wurtzite GaN (P6_3mc), defect pair of a substitutional iron impurity at the gallium site and a substitutional calcium impurity at the gallium site, energetically preferred configuration in each charge state by HSEsol (remark: not checked against measurements) → relaxation volume (charge +1, Fermi level at the valence band top) 10.7 Å³, relaxation volume (charge +1, Fermi level at the conduction band bottom) 16.6 Å³, slope of the formation energy with tensile biaxial strain in the (001) plane (charge +1, Fermi level at the valence band top) -295 meV/%, slope of the formation energy with tensile strain under uniaxial stress along [100] (charge +1, Fermi level at the valence band top, minimum over orientations) -108 meV/%, slope of the formation energy with tensile strain under uniaxial stress along [100] (charge +1, Fermi level at the valence band top, maximum over orientations) -95 meV/%
zircon-type HfSiO4, defect pair of a vacancy on the oxygen sublattice and a substitutional lanthanum impurity at the hafnium site, energetically preferred configuration in each charge state by HSE (remark: not checked against measurements) → relaxation volume (charge -2, Fermi level at the valence band top) 14.3 Å³, relaxation volume (charge -2, Fermi level at the conduction band bottom) 6.4 Å³
Si2N2O (Cmc21), Al on Si's site next to N on O's site, in its lowest form at each charge by r²SCAN (remark: not checked against measurements) → relaxation volume (charge 0) 10.3 Å³
4H-SiC, defect pair of a substitutional vanadium impurity at the silicon site and a substitutional aluminum impurity at the silicon site, energetically preferred configuration in each charge state by DD-r2SCAN (remark: not checked against measurements) → relaxation volume (charge -1, Fermi level at the valence band top) 7.6 Å³, relaxation volume (charge -1, Fermi level at the conduction band bottom) 7.1 Å³, slope of the formation energy with tensile biaxial strain in the (001) plane (charge -1, Fermi level at the valence band top) -207 meV/%, slope of the formation energy with tensile strain under uniaxial stress along [100] (charge -1, Fermi level at the valence band top, minimum over orientations) -87 meV/%, slope of the formation energy with tensile strain under uniaxial stress along [100] (charge -1, Fermi level at the valence band top, maximum over orientations) -72 meV/%
wurtzite BeO, chromium interstitial, lowest-energy state along the hop path by r²SCAN (remark: a rival form or path lies close; not checked against measurements) → relaxation volume (charge +3, Fermi level at the valence band top) 19.1 Å³, relaxation volume (charge +3, Fermi level at the conduction band bottom) 42.8 Å³
diamond-cubic Ge, defect pair of substitutional tin and substitutional nitrogen, energetically preferred configuration in each charge state by HSE → relaxation volume (charge 0) -13.2 Å³, slope of the formation energy with tensile biaxial strain in the (001) plane (charge 0) 78 meV/%, slope of the formation energy with tensile strain under uniaxial stress along [110] (charge 0, minimum over orientations) 37 meV/%, slope of the formation energy with tensile strain under uniaxial stress along [110] (charge 0, maximum over orientations) 39 meV/%
beta-Si3N4 (P63/m), Ge on Si's site next to a vacancy of N, in its lowest form at each charge by HSE (remark: not checked against measurements) → relaxation volume (charge -1, Fermi level at the valence band top) 0.7 Å³, relaxation volume (charge -1, Fermi level at the conduction band bottom) -1.5 Å³, slope of the formation energy with tensile biaxial strain in the (001) plane (charge -1, Fermi level at the valence band top) 172 meV/%, slope of the formation energy with tensile strain under uniaxial stress along [100] (charge -1, Fermi level at the valence band top, minimum over orientations) 0 meV/%, slope of the formation energy with tensile strain under uniaxial stress along [100] (charge -1, Fermi level at the valence band top, maximum over orientations) 104 meV/%
baddeleyite-type HfO2, defect pair of a substitutional silicon impurity at the hafnium site and a substitutional silicon impurity at the hafnium site, energetically preferred configuration in each charge state by DD-r2SCAN (remark: not checked against measurements) → relaxation volume (charge 0) -1.4 Å³, slope of the formation energy with tensile biaxial strain in the (001) plane (charge 0) 192 meV/%, slope of the formation energy with tensile strain under uniaxial stress along [100] (charge 0) -39 meV/%
ordered Hf0.5Zr0.5O2 (Pc), defect pair of a substitutional tungsten impurity at the hafnium site and a substitutional carbon impurity at the oxygen site, alloy with ordered site occupancies, energetically preferred defect structure taken separately for each charge by DD-r2SCAN (remark: not checked against measurements) → relaxation volume (charge -1, Fermi level at the valence band top) 4.1 Å³, relaxation volume (charge -1, Fermi level at the conduction band bottom) 1.9 Å³
MoSi2 (I4/mmm), migration of the phosphorus interstitial, P replacing Si by kick-out, maximum-energy transition state for migration along [001], coordination of P: 2 Si + 4 Mo, host Si shifted off lattice sites by r²SCAN (remark: rough, from a coarse k-mesh) → relaxation volume 24.1 Å³
3C-Ag, molybdenum-vacancy complex, lowest-energy state along the hop path by r²SCAN (remark: a rival form or path lies close; the same calculation in PBEsol missed its lab check) → relaxation volume -3.5 Å³
rhombohedral LaAlO3 (R-3c), N on O's site next to Si on Al's site, in its lowest form at each charge by HSE (remark: rough, as the host's stress is far from linear; not checked against measurements) → relaxation volume (charge +4, Fermi level at the valence band top) 15.2 Å³, relaxation volume (charge +4, Fermi level at the conduction band bottom) 9.4 Å³, slope of the formation energy with tensile biaxial strain in the (001) plane (charge +4, Fermi level at the valence band top) -264 meV/%, slope of the formation energy with tensile strain under uniaxial stress along [100] (charge +4, Fermi level at the valence band top, minimum over orientations) -185 meV/%, slope of the formation energy with tensile strain under uniaxial stress along [100] (charge +4, Fermi level at the valence band top, maximum over orientations) 36 meV/%
zincite (ZnO), defect pair of a substitutional indium impurity at the zinc site and a substitutional silver impurity at the zinc site, energetically preferred configuration in each charge state by HSE (remark: not checked against measurements) → relaxation volume (charge +1, Fermi level at the valence band top) 14.7 Å³, relaxation volume (charge +1, Fermi level at the conduction band bottom) 17.3 Å³, slope of the formation energy with tensile biaxial strain in the (001) plane (charge +1, Fermi level at the valence band top) -210 meV/%, slope of the formation energy with tensile strain under uniaxial stress along [100] (charge +1, Fermi level at the valence band top, minimum over orientations) -92 meV/%, slope of the formation energy with tensile strain under uniaxial stress along [100] (charge +1, Fermi level at the valence band top, maximum over orientations) -40 meV/%
hexagonal La2O3 (P-3m1), F on O's site next to Zr on La's site, in its lowest form at each charge by HSE (remark: not checked against measurements) → relaxation volume (charge +1, Fermi level at the valence band top) -1.1 Å³, relaxation volume (charge +1, Fermi level at the conduction band bottom) -0.2 Å³
C (Fd-3m), B on C's site next to interstitial C, in its lowest form at each charge by HSE (remark: the spin is unsure) → relaxation volume (charge -1, Fermi level at the valence band top) 12.4 Å³, relaxation volume (charge -1, Fermi level at the conduction band bottom) 11.5 Å³, slope of the formation energy with tensile biaxial strain in the (001) plane (charge -1, Fermi level at the valence band top, minimum over orientations) -821 meV/%, slope of the formation energy with tensile biaxial strain in the (001) plane (charge -1, Fermi level at the valence band top, maximum over orientations) -274 meV/%, slope of the formation energy with tensile strain under uniaxial stress along [110] (charge -1, Fermi level at the valence band top, minimum over orientations) -421 meV/%, slope of the formation energy with tensile strain under uniaxial stress along [110] (charge -1, Fermi level at the valence band top, maximum over orientations) -133 meV/%
cubic Y2O3 (Ia-3), interstitial Zn, in the lowest form on its migration path by GGA-PBEsol (remark: not checked against measurements) → relaxation volume (charge +2, Fermi level at the valence band top) 10.4 Å³, relaxation volume (charge +2, Fermi level at the conduction band bottom) 18.6 Å³
Al3Ti (I4/mmm), interstitial C next to a vacancy of Ti, D022 structure by r²SCAN (remark: probably only metastable against splitting into two defects) → relaxation volume (256-site supercell) 2.2 Å³, distance from the defect atom to the nearest Al atom 1.96 Å, distance from the C defect atom to the center of the vacant site 1.88 Å
Ti5Si3 (P6_3/mcm), F bound to the Si vacancy, F at a site neighboring 3 Ti by r²SCAN (remark: rough, from a coarse k-mesh) → relaxation volume -1.0 Å³
alpha-Al2O3, defect pair of a substitutional lanthanum impurity at the aluminum site and a substitutional lanthanum impurity at the aluminum site, energetically preferred configuration in each charge state by DD-r2SCAN (remark: not checked against measurements) → relaxation volume (charge +1, Fermi level at the valence band top) 35.3 Å³, relaxation volume (charge +1, Fermi level at the conduction band bottom) 43.4 Å³
cubic CaF2, defect pair of interstitial fluorine and a vacancy on the calcium sublattice, energetically preferred configuration in each charge state by r²SCAN (remark: not checked against measurements) → relaxation volume (charge -2, Fermi level at the valence band top) 20.5 Å³, relaxation volume (charge -2, Fermi level at the conduction band bottom) -1.0 Å³
zircon-type ZrSiO4, molybdenum interstitial, lowest-energy state along the hop path by GGA-PBEsol (remark: not checked against measurements) → relaxation volume (charge +2, Fermi level at the valence band top) 11.9 Å³, relaxation volume (charge +2, Fermi level at the conduction band bottom) 20.2 Å³
quartz (SiO2) (P3_221), defect pair of a substitutional zirconium impurity at the silicon site and a substitutional nitrogen impurity at the oxygen site, energetically preferred configuration in each charge state by r²SCAN (remark: depends on the cell's size; not checked against measurements) → relaxation volume (charge +1, Fermi level at the valence band top) 12.5 Å³, relaxation volume (charge +1, Fermi level at the conduction band bottom) 27.4 Å³, slope of the formation energy with tensile biaxial strain in the (001) plane (charge +1, Fermi level at the valence band top) -115 meV/%, slope of the formation energy with tensile strain under uniaxial stress along [100] (charge +1, Fermi level at the valence band top, minimum over orientations) -117 meV/%, slope of the formation energy with tensile strain under uniaxial stress along [100] (charge +1, Fermi level at the valence band top, maximum over orientations) 48 meV/%
Al3Hf (I4/mmm), interstitial C next to a vacancy of Hf, D022 structure by r²SCAN (remark: probably only metastable against splitting into two defects) → relaxation volume (256-site supercell) -1.3 Å³, distance from the defect atom to the nearest Al atom 1.95 Å, distance from the C defect atom to the center of the vacant site 1.85 Å, Bader charge of the C defect atom -2.99 e
wurtzite AlN, defect pair of a substitutional magnesium impurity at the aluminum site and a substitutional beryllium impurity at the aluminum site, energetically preferred configuration in each charge state by HSE (remark: not checked against measurements) → relaxation volume (charge 0) 3.9 Å³, slope of the formation energy with tensile biaxial strain in the (001) plane (charge 0) -41 meV/%, slope of the formation energy with tensile strain under uniaxial stress along [100] (charge 0, minimum over orientations) -33 meV/%, slope of the formation energy with tensile strain under uniaxial stress along [100] (charge 0, maximum over orientations) 5 meV/%
beta-Ga2O3 (C2/m), defect pair of a substitutional zinc impurity at the gallium site and a substitutional titanium impurity at the gallium site, energetically preferred configuration in each charge state by HSE (remark: not checked against measurements) → relaxation volume (charge 0) 4.7 Å³, slope of the formation energy with tensile biaxial strain in the (001) plane (charge 0) -76 meV/%, slope of the formation energy with tensile strain under uniaxial stress along [100] (charge 0) -16 meV/%
zinc-blende GaAs (F-43m), defect pair of a substitutional silicon impurity at the arsenic site and a gallium-on-arsenic antisite, energetically preferred configuration in each charge state by HSE (remark: the spin is unsure) → relaxation volume (charge 0) 7.7 Å³, slope of the formation energy with tensile biaxial strain in the (001) plane (charge 0, minimum over orientations) -75 meV/%, slope of the formation energy with tensile biaxial strain in the (001) plane (charge 0, maximum over orientations) 1 meV/%, slope of the formation energy with tensile strain under uniaxial stress along [110] (charge 0, minimum over orientations) -71 meV/%, slope of the formation energy with tensile strain under uniaxial stress along [110] (charge 0, maximum over orientations) 23 meV/%
Al3Os2 (I4/mmm), defect pair of a vacancy on the aluminum sublattice and the nitrogen interstitial, empty 2a site of the Al sublattice by r²SCAN (remark: only metastable, as the same atoms are lower as a pair) → relaxation volume (245-site supercell) 0.2 Å³, distance from the defect atom to the nearest Al atom 1.89 Å, distance from the N defect atom to the center of the vacant site 1.56 Å, Bader charge of the N defect atom -1.45 e
Ta (Im-3m), Zn on Ta's site next to a vacancy of Ta, in the lowest form on its migration path by GGA-PBEsol (remark: a rival form or path lies close; this method missed its lab check) → relaxation volume -11.7 Å³
monoclinic ZrO2, defect pair of the fluorine interstitial and a substitutional gallium impurity at the zirconium site, energetically preferred configuration in each charge state by r²SCAN (remark: not checked against measurements) → relaxation volume (charge 0) 5.9 Å³, slope of the formation energy with tensile biaxial strain in the (001) plane (charge 0) 166 meV/%, slope of the formation energy with tensile strain under uniaxial stress along [100] (charge 0) -32 meV/%
Nb (Im-3m), Ta on Nb's site by RPBE (remark: the same calculation in PBEsol missed its lab check) → relaxation volume 0.2 Å³, slope of the formation energy with tensile biaxial strain in the (110) plane -1 meV/%, slope of the formation energy with tensile strain under uniaxial stress along [100] -1 meV/%
Al (Fm-3m), migration of the helium interstitial, at the highest-energy saddle point for 3D diffusion, He coordinated by 4 Al by r²SCAN (remark: rough, from a coarse k-mesh) → relaxation volume 13.2 Å³
zinc-blende GaP (F-43m), As on P's site next to a vacancy of P, in the lowest form on its migration path by r²SCAN (remark: a rival form or path lies close; not checked against measurements) → relaxation volume (charge -1, Fermi level at the valence band top) -16.0 Å³, relaxation volume (charge -1, Fermi level at the conduction band bottom) -13.0 Å³